When an O atom (bonded to 2 In and 2 Ga; 3.42 Å from the defect) at an O vacancy holding one H (charge -1; as H on metal; the missing O was bonded to 2 In and 1 Ga; nearest metals In at 1.4 Å, In at 2.1 Å, Ga at 2.7 Å, Ga at 3.2 Å and Zn at 3.2 Å) in amorphous InGaZnO4 of low density (5.53 g/cm³) is calculated with r²SCAN (remark: not checked against measurements; a learned potential made the glass; it may ionize in a larger cell; metals trap two of the electrons, and in HSE06 such forms are almost never as stable as charge +1; without the cell's charged background, about 0.2 eV higher per unit of positive charge; with the core hole its sign may differ), the initial-state O 1s binding-energy shift (relative to its element's mean in the defect-free film) is -0.27 eV and the initial-state O 1s binding-energy shift (relative to the same atom without the defect) is -0.39 eV.